When the F(i)–Sc(Si) center in 4H-silicon carbide (4H polytype, charge +1, spin 1/2, on the quasi-cubic site of Si, about Cs symmetry, nucleus: Sc with 1 F at 1.88 Å, 4 C at 2.06 to 2.20 Å and 3 Si at 2.60 Å, part of the defect, 2.17 Å from the atom with the most spin) is calculated with DD-PBE0 on HSE06 geometries (remark: not checked against measurements), the eQV_zz/h at the ⁴⁵Sc nucleus is -22.5 MHz.